{"formula": "low-density a-InGaZnO4 model with ρ = 5.24 g·cm⁻³", "case": "Ga atom (bonded to 4 O; 3.65 Å from the defect) at an O vacancy holding two H (charge 0; as two H on metals; the missing O was bonded to 2 Ga and 1 Zn; nearest metals Ga at 1.7 Å, Ga at 1.9 Å, Zn at 3.4 Å, In at 3.9 Å and Ga at 4.1 Å)", "xc": "DFT-r2SCAN", "remark": "not checked against measurements; a learned potential made the glass; with the core hole its sign may differ", "initial-state Ga 1s binding-energy shift (relative to its element's mean in the defect-free film) [eV]": 0.11, "initial-state Ga 1s binding-energy shift (relative to the same atom without the defect) [eV]": 0.07}